Calculated properties

formula	space group	functional	average electron effective mass [m_e]
Sn$_2$LaKO$_6$	C2/m	DFT-LDA	0.45
In$_2$KCsO$_2$	Cm	DFT-LDA	0.45
TiCdBr$_6$	R$\bar{3}$	BEEF-vdW	1.16
CaSrAsCl	R3m	r2SCAN meta-GGA	0.47
Al$_3$NPAs	Imm2	DFT (PBEsol)	0.16
Na$_8$SeO$_3$	Pm$\bar{3}$m	DFT-LDA	0.29
sodium aluminum iodide	I$\bar{4}$	mBJ	1.68
Y$_2$SH$_4$	R$\bar{3}$m	r2SCAN meta-GGA	0.52